Calculated properties

SevenNet-0 (machine-learned potential) predicts that a neutral Si vacancy (site 1 of 3) in Lu2Si4TaNbO16 (P-4m2) (24-atom cell, from the pure elements) has a defect formation energy of 10.02 eV.
DFT (PBEsol) predicts that the (100) CaNi$_{2}$Ge$_{2}$ surface (I4/mmm, #139) (thickness t = 6.1 Å) has a near-Fermi-level density of states (DOS, window half-width ≈ 0.2 eV) of 0.537 states/eV per atom.
r2SCAN+rVV10 predicts that a nanosheet of Janus SnSSe (N = 2 layers) (remark: doubtful) has an electron affinity (EA) of 5.57 eV.
DFT-LDA predicts that TaNbWSe4S2 (Cm) (remark: doubtful: it includes the strain energy of another functional's geometry) has a ΔH$_{mix}$ relative to TaNbWS$_{6}$ (Cm) and TaNbWSe$_{6}$ (Cm) of -4.979 meV/atom.